We ran vdW-DF-cx on monoclinic ZnNSe3 in C2/m and found that its electronic density of states near the Fermi level (within about 0.2 eV) is 0.245 states/eV per atom. We ran PBE on tetragonal Cd2ZnN2 in I4/mmm and found that its electronic density of states near the Fermi level (within about 0.2 eV) is 0.104 states/eV per atom. When orthorhombic TiMo in Cmmm is calculated with optB88-vdW, the electronic density of states near the Fermi level (within about 0.2 eV) is 1.136 states/eV per atom and the mean Fermi speed is 4.634 10⁵ m/s. When Y2FeCo3B4 in C222 (+1.2% uniaxial strain along [001]) is calculated with vdW-DF, the electronic density of states near the Fermi level (within about 0.2 eV) is 0.428 states/eV per atom, the energy difference ΔE with respect to the unstrained lattice is 1.282 meV atom⁻¹ and the uniaxial stress (tension positive) is 3.351 GPa. When SnSiTe in P4/nmm (+1.6% biaxial strain in the (001) plane) is calculated with LAK, the electronic density of states near the Fermi level (within about 0.2 eV) is 0.367 states/eV per atom. When HgZn2Sn in F-43m is calculated with PBE+D3(BJ), the electronic density of states near the Fermi level (within about 0.2 eV) is 0.382 states/eV per atom and the mean Fermi speed is 11.29 10⁵ m/s. We ran r2SCAN on cubic LaZn in Pm-3m and found that its electronic density of states near the Fermi level (within about 0.2 eV) is 0.999 states/eV per atom and its mean Fermi speed is 4.094 10⁵ m/s. We ran PBE on cubic VNiP in F-43m (+3.6% shear deformation between [001] and [110]) and found that its electronic density of states near the Fermi level (within about 0.2 eV) is 0.850 states/eV per atom, its mean Fermi speed is 1.802 10⁵ m/s, its degree of spin polarisation around E_F is 57.16 % and its maximum atom-resolved spin moment is 1.500 μ_B. We ran LAK on ZrTi3NbN5 in I4mm (+2.4% biaxial strain in the (001) plane) and found that its electronic density of states near the Fermi level (within about 0.2 eV) is 0.428 states/eV per atom. When hexagonal KGeAsF2 in P-6m2 (under 1.5 GPa pressure) is calculated with PBE, the electronic density of states near the Fermi level (within about 0.2 eV) is 0.448 states/eV per atom. When hexagonal MoReSe4 in P-6m2 (under 4.5 GPa pressure) is calculated with r2SCAN+D3(BJ), the electronic density of states near the Fermi level (within about 0.2 eV) is 0.544 states/eV per atom. We ran PBEsol on cubic Sr2HfFeO6 in Fm-3m (-1.6% (001) biaxial strain) and found that its electronic density of states near the Fermi level (within about 0.2 eV) is 0.356 states/eV per atom, its degree of spin polarisation around E_F is -100 %, its maximum atom-resolved spin moment is 1.644 μ_B, its energy difference ΔE with respect to the unstrained lattice is 8.715 meV atom⁻¹ and its half-trace of the in-plane stress tensor (compression negative) is -7.323 GPa. We ran LDA on orthorhombic PdNiGeSi in Pmc2_1 (+2% (001) biaxial strain, out-of-plane dimension fixed) and found that its electronic density of states near the Fermi level (within about 0.2 eV) is 0.312 states/eV per atom. We ran PBE on PtBi2 in P31m and found that its electronic density of states near the Fermi level (within about 0.2 eV) is 0.390 states/eV per atom. When rhombohedral Tl4C3 in R-3m is calculated with PBE, the electronic density of states near the Fermi level (within about 0.2 eV) is 0.211 states/eV per atom. When tetragonal Nb4CN2 in I4/mmm is calculated with PBE, the electronic density of states near the Fermi level (within about 0.2 eV) is 0.473 states/eV per atom.